Within vdW-DF2, hexafluoroacetylacetone (enol) adsorbed on bare Rh(111) (intact molecule, surface coverage 1.01 nm^-2) is found to have a closest bonding distance of adsorbate C to surface Rh of 2.22 Å.